{"formula": "Si(100)-(2×1), with one F on each dimer atom", "case": "one impact of a neutral 50 eV Ar atom, incident at 75° from the normal, on a line that passes 1.24 Å from F 1.5 Å above the top and 0.74 Å from F 1.5 Å above the top, slab at 0 K, depths below the host's highest atom, negative above it", "xc": "r²SCAN molecular dynamics", "remark": "one trajectory, not a mean", "increase in potential energy at t = 98.2 fs [eV]": 5.15, "increase in potential energy at t = 138.9 fs [eV]": 5.06, "increase in potential energy at t = 516.9 fs [eV]": 3.76}